Q: What does HSE12s give for SrYPt2Ga2 in C2/m?
A: The DOS within ~0.4 eV of EF is 0.511 states/eV per atom.